Calculated properties

We ran DD-PBE0 on interstitial O in amorphous In-Zn oxide (In:Zn = 5:1) (at a site where it rests at charge 0 as a peroxide ion, with O bonded to Zn at 1.98 Å, Zn at 2.05 Å, In at 2.22 Å, and O bonded to Zn at 2.01 Å, In at 2.42 Å, In at 2.44 Å) (remark: a learned potential made the glass; not checked against measurements, and a related check on crystals missed; a single hole may be bound too weakly; one site in one model) and found that its (0/-1) CTL below the CBM is 0.15 eV and its acceptor ionization energy (0/-1) is 2.39 eV.
We ran RPBE//rev-vdW-DF2 on the reaction SiClI3* → SiClI2* + I* on Ni/Si-terminated NiSi(111) (remark: the saddle is mainly another motion than the bond's breaking; the reactant is unbound in this method, so this means little) and found that its activation energy (Ea) relative to the adsorbed reactant state is 0.27 eV.